Simulation summary

formula & case & functional & remark & (+2/+1) defect level above E$_V$ of β-Ga$_2$O$_3$ [eV] \\
\hline
V_O near the a-Al$_2$O$_3$/β-Ga$_2$O$_3$($\bar{2}$01) interface & site in the amorphous Al$_2$O$_3$ film, 1.1 Å off interface 1, CN = 3 (Al) & TASK & one site in one model; a metastable level in HSE06; not converged with the cell's size; a lower structure may be missing; the same calculation in HSE06 missed its lab check & 3.33 \\